Formula; Space group; System; Theory; Remark; Highest zone-center phonon [cm⁻¹]
tetragonal BeTe4Zn3; P-4m2; -; DFT (PBEsol); without LO-TO splitting; 459
orthorhombic Ca2Cl5Rb; Immm; shear strain of +3.6% between the [010] and [100] directions; r2SCAN meta-GGA; without LO-TO splitting; 256